[HSE06 on r2SCAN geometries] amorphous InGaZnO4 of low density (5.24 g/cm³), O atom (bonded to 2 In and 2 Ga; to 2 In and 1 Ga without the defect; 2.80 Å from the defect) at interstitial H (charge -1; as H on metal; nearest metals Zn at 1.8 Å, In at 1.9 Å, Zn at 2.7 Å, Ga at 2.7 Å and In at 2.8 Å) (remark: such values missed their lab check; a learned potential made the glass; usually not the lowest form at this charge; includes a lasting rearrangement of the glass): ¹⁷O QCC (C_Q) = 5.02 MHz